Calculated properties

Compound & Method & Remark & Result \\
\hline
lone lithium adatom on suspended monolayer 1H-MoSe$_2$ with one Mo vacancy and its entire first Se coordination shell of six atoms also vacant & rev-vdW-DF2 on r2SCAN+rVV10 geometries & the same calculation in r2SCAN+rVV10 missed its lab check; the top is a crossing of two electronic states; the empty opening is metastable & saddle-point energy for permeation relative to the free atom -3.16 eV; energy change from an adatom on the pristine sheet to the transition state for crossing the sheet -1.76 eV \\
one Ta atom on free-standing pristine monolayer GaSe & RPBE on r2SCAN+rVV10 geometries & the same calculation in r2SCAN+rVV10 missed its lab check; the highest hop lies on one face, not in the crossing & saddle-point energy for permeation relative to the free atom -0.82 eV \\
lone Mo atom on a substrate-free pristine GaS single layer & rev-vdW-DF2 on r2SCAN+rVV10 geometries & the same calculation in r2SCAN+rVV10 missed its lab check; the top is a crossing of two electronic states; the highest hop lies on one face, not in the crossing & saddle-point energy for permeation relative to the free atom -0.63 eV \\
one Zn atom on free-standing pristine monolayer 1T-HfSe2 & r2SCAN+rVV10 & this method missed its lab check; may not be converged & saddle-point energy for permeation relative to the free atom 2.45 eV; energy relative to bulk Zn at the transition state for passing through 4.13 eV \\
one Mg atom on free-standing monolayer 1T-SnS2 with two S vacancies, one in each face and as close as they can be & rev-vdW-DF2 on r2SCAN+rVV10 geometries & the same calculation in r2SCAN+rVV10 missed its lab check; may not be converged & saddle-point energy for permeation relative to the free atom -1.03 eV; energy change from an adatom on the pristine sheet to the transition state for crossing the sheet 1.11 eV \\
one Ta adatom on freestanding monolayer h-BN with a ring vacancy of six atoms whose 6 edge atoms each bear one H & RPBE on r2SCAN+rVV10 geometries & the same calculation in r2SCAN+rVV10 missed its lab check & saddle-point energy for permeation relative to the free atom -0.55 eV; energy change from an adatom on the pristine sheet to the transition state for crossing the sheet -0.45 eV \\
single Ta atom on freestanding pristine monolayer 1T-TiS$_2$ & RPBE on r2SCAN+rVV10 geometries & the same calculation in r2SCAN+rVV10 missed its lab check & saddle-point energy for permeation relative to the free atom -5.21 eV \\
one Re atom on free-standing monolayer h-BN with a single B vacancy whose 3 rim atoms are replaced by O & HSE06+rVV10 on r2SCAN+rVV10 geometries & the same calculation in r2SCAN+rVV10 missed its lab check; the top is a crossing of two electronic states; a second code binds it more weakly & saddle-point energy for permeation relative to the free atom 1.86 eV \\
one Ir atom on free-standing monolayer 1H-MoS2 with a 21.8° tilt boundary of pentagons and heptagons, with S-S bonds & r2SCAN+rVV10 & this method missed its lab check; the path didn't fully converge & saddle-point energy for permeation relative to the free atom -5.77 eV; energy relative to bulk Ir at the transition state for passing through 1.81 eV; energy change from an adatom on the pristine sheet to the transition state for crossing the sheet -2.57 eV \\
one Rh atom on free-standing graphene with a four-atom hole (one C and its three neighbours) whose 6 rim atoms each carry one H & RPBE on r2SCAN+rVV10 geometries & the same calculation in r2SCAN+rVV10 missed its lab check & saddle-point energy for permeation relative to the free atom -1.94 eV; energy change from an adatom on the pristine sheet to the transition state for crossing the sheet -1.03 eV \\
isolated Ga atom on substrate-free 1T-SnS$_2$ single layer with a cross-layer S vacancy pair on nearest-neighbour top and bottom sites & r2SCAN+rVV10 & this method missed its lab check; may not be converged & saddle-point energy for permeation relative to the free atom -1.70 eV; energy relative to bulk Ga at the transition state for passing through 1.33 eV; energy change from an adatom on the pristine sheet to the transition state for crossing the sheet 0.55 eV \\
Zr single atom on suspended monolayer h-BN with a single V_N defect & rev-vdW-DF2 on r2SCAN+rVV10 geometries & the same calculation in r2SCAN+rVV10 missed its lab check & saddle-point energy for permeation relative to the free atom -0.93 eV; energy change from an adatom on the pristine sheet to the transition state for crossing the sheet 0.16 eV \\
one Sn atom on free-standing monolayer 1H-MoS2 with two neighbouring empty S columns & r2SCAN+rVV10 & this method missed its lab check & saddle-point energy for permeation relative to the free atom -1.13 eV; energy relative to bulk Sn at the transition state for passing through 2.26 eV; energy change from an adatom on the pristine sheet to the transition state for crossing the sheet 0.05 eV \\
Cu adatom on a free-standing 1H-MoS$_2$ monolayer with a single top-side S vacancy, biaxially stretched by 4% & HSE06+rVV10 on r2SCAN+rVV10 geometries & the same calculation in r2SCAN+rVV10 missed its lab check; the top is a crossing of two electronic states & saddle-point energy for permeation relative to the free atom -1.39 eV; energy change from an adatom on the pristine sheet to the transition state for crossing the sheet 0.60 eV \\
Sc adatom on a free-standing graphene sheet with a C monovacancy edged by 3 N dopants, one on each rim site & HSE06+rVV10 on r2SCAN+rVV10 geometries & the same calculation in r2SCAN+rVV10 missed its lab check; the saddle is unconfirmed; an electronic state is unsure & saddle-point energy for permeation relative to the free atom -3.25 eV; energy change from an adatom on the pristine sheet to the transition state for crossing the sheet -2.05 eV \\
isolated Ru atom on suspended defect-free graphene, strained 2% biaxially in tension & RPBE on r2SCAN+rVV10 geometries & the same calculation in r2SCAN+rVV10 missed its lab check; the saddle is unconfirmed & saddle-point energy for permeation relative to the free atom 5.97 eV \\
one Ti adatom on freestanding monolayer h-BN with a ring vacancy of six atoms whose 6 edge atoms each bear one H & r2SCAN+rVV10 & this method missed its lab check; an electronic state is unsure & saddle-point energy for permeation relative to the free atom -0.26 eV; energy relative to bulk Ti at the transition state for passing through 4.62 eV; energy change from an adatom on the pristine sheet to the transition state for crossing the sheet 0.58 eV \\
single Ni atom on freestanding monolayer 1H-MoSe$_2$ with one Mo and three adjacent Se atoms removed from the upper face & r2SCAN+rVV10 & this method missed its lab check; the top is a crossing of two electronic states & saddle-point energy for permeation relative to the free atom -4.99 eV; energy relative to bulk Ni at the transition state for passing through -0.14 eV; energy change from an adatom on the pristine sheet to the transition state for crossing the sheet -2.14 eV \\
single Ir atom on a suspended 1T-PtSe$_2$ monolayer containing a single Pt vacancy & r2SCAN+rVV10 & this method missed its lab check; the highest hop lies on one face, not in the crossing & saddle-point energy for permeation relative to the free atom -5.75 eV; energy relative to bulk Ir at the transition state for passing through 1.83 eV; energy change from an adatom on the pristine sheet to the transition state for crossing the sheet -1.92 eV \\
single Ir atom on free-standing graphene with a six-atom vacancy (one ring removed) whose 6 edge atoms are substituted by O & rev-vdW-DF2 on r2SCAN+rVV10 geometries & the same calculation in r2SCAN+rVV10 missed its lab check & saddle-point energy for permeation relative to the free atom -0.08 eV; energy change from an adatom on the pristine sheet to the transition state for crossing the sheet 1.42 eV \\
single Ti atom on suspended single-layer 1T-ZrS$_2$ with one V_S in the top face & r2SCAN+rVV10 & this method missed its lab check; may not be converged & saddle-point energy for permeation relative to the free atom -2.77 eV; energy relative to bulk Ti at the transition state for passing through 2.11 eV; energy change from an adatom on the pristine sheet to the transition state for crossing the sheet 1.82 eV \\
single Sb atom on free-standing graphene with a six-atom vacancy (one ring removed) whose 6 edge atoms are each terminated by one F & r2SCAN+rVV10 & this method missed its lab check; the highest hop lies on one face, not in the crossing & saddle-point energy for permeation relative to the free atom 1.53 eV; energy relative to bulk Sb at the transition state for passing through 4.32 eV; energy change from an adatom on the pristine sheet to the transition state for crossing the sheet 1.70 eV \\
one Re atom on free-standing pristine monolayer GaS & HSE06+rVV10 on r2SCAN+rVV10 geometries & the same calculation in r2SCAN+rVV10 missed its lab check; may not be converged; a second code binds it more weakly; the highest hop lies on one face, not in the crossing & saddle-point energy for permeation relative to the free atom -0.03 eV \\
lone Ta atom on a substrate-free pristine 1H-WS$_2$ single layer & rev-vdW-DF2 on r2SCAN+rVV10 geometries & the same calculation in r2SCAN+rVV10 missed its lab check & saddle-point energy for permeation relative to the free atom -0.34 eV \\
one Ru atom on free-standing monolayer h-BN with a divacancy & HSE06+rVV10 on r2SCAN+rVV10 geometries & the same calculation in r2SCAN+rVV10 missed its lab check; the saddle is unconfirmed & saddle-point energy for permeation relative to the free atom -7.19 eV; energy change from an adatom on the pristine sheet to the transition state for crossing the sheet -6.39 eV \\
one Zr atom on free-standing pristine monolayer 1H-MoTe2 & RPBE on r2SCAN+rVV10 geometries & the same calculation in r2SCAN+rVV10 missed its lab check; the top is a crossing of two electronic states & saddle-point energy for permeation relative to the free atom -1.30 eV \\
one Ga atom on free-standing monolayer 1T-ZrS2 with one S vacancy in the upper face & RPBE on r2SCAN+rVV10 geometries & the same calculation in r2SCAN+rVV10 missed its lab check & saddle-point energy for permeation relative to the free atom 0.48 eV; energy change from an adatom on the pristine sheet to the transition state for crossing the sheet 2.55 eV \\
single C atom on freestanding 1L h-BN with one V_B defect & r2SCAN+rVV10 & r2SCAN+rVV10 missed the one such barrier measured & saddle-point energy for passage through the sheet relative to the isolated atom -13.22 eV \\
one Hf atom on free-standing monolayer 1T-HfS2 with one S vacancy in the upper face & RPBE on r2SCAN+rVV10 geometries & the same calculation in r2SCAN+rVV10 missed its lab check & saddle-point energy for permeation relative to the free atom -2.16 eV; energy change from an adatom on the pristine sheet to the transition state for crossing the sheet 2.03 eV \\
one Ti atom on free-standing pristine monolayer 1H-MoSe2 & HSE06+rVV10 on r2SCAN+rVV10 geometries & the same calculation in r2SCAN+rVV10 missed its lab check & saddle-point energy for permeation relative to the free atom -1.00 eV \\
single Nb atom on suspended single-layer 1H-WSe$_2$ with one V_Se in the top face & RPBE on r2SCAN+rVV10 geometries & the same calculation in r2SCAN+rVV10 missed its lab check; the top is a crossing of two electronic states & saddle-point energy for permeation relative to the free atom -0.89 eV; energy change from an adatom on the pristine sheet to the transition state for crossing the sheet 0.33 eV \\
single Mn atom on suspended single-layer 1T-PtS$_2$ with one V_S in the top face & RPBE on r2SCAN+rVV10 geometries & the same calculation in r2SCAN+rVV10 missed its lab check & saddle-point energy for permeation relative to the free atom -1.21 eV; energy change from an adatom on the pristine sheet to the transition state for crossing the sheet 1.06 eV \\